Computed values

formula & symmetry & case & method & result \\
\hline
YIn2N3 & C2/c & -1.5% biaxial strain in the (001) plane & r²SCAN & maximum first-shell bond length around yttrium 2.416 angstrom; strain component in the direction normal to (001) 0.804 % \\
YSc$_{2}$N$_{3}$ & Immm & at 4 GPa & GGA-PBE & maximum first-shell bond length around yttrium 2.372 angstrom; volume change -2.095 % \\
Sc$_{5}$YN$_{6}$ & C2/m & +2% uniaxial strain along [100] & GGA-PBEsol & maximum first-shell bond length around yttrium 2.376 angstrom; average lateral strain -0.383 % \\
YAl$_{3}$O$_{6}$ & C2/m & -2.4% biaxial strain in the (001) plane & r²SCAN & maximum first-shell bond length around yttrium 2.345 angstrom; strain component in the direction normal to (001) 1.689 % \\